DFT results

Task: estimate the HSE06 result for iron vanadium sulfide (FeV$_4$S$_8$) (space group P6$_3$/mmc).
Answer: calculated smallest valence-to-conduction band separation at the same k-point 0.91 eV

Q: What does HSE06 give for CsHgPuS3 (space group Cmcm)?
A: The calculated smallest valence-to-conduction band separation at the same k-point is 2.06 eV.

Task: estimate the HSE06 result for potassium magnesium aluminum bromide (KMgAlBr$_6$) (space group P$\bar{3}$1c).
Answer: calculated smallest valence-to-conduction band separation at the same k-point 5.11 eV and bandgap calculated with spin–orbit coupling (SOC) 4.97 eV

Task: estimate the HSE06 result for Ag$_3$SbTe$_3$ (space group R$\bar{3}$).
Answer: calculated smallest valence-to-conduction band separation at the same k-point 1.14 eV, bandgap calculated with spin–orbit coupling (SOC) 0.84 eV and calculated minimum vertical band gap in the presence of SOC 1.09 eV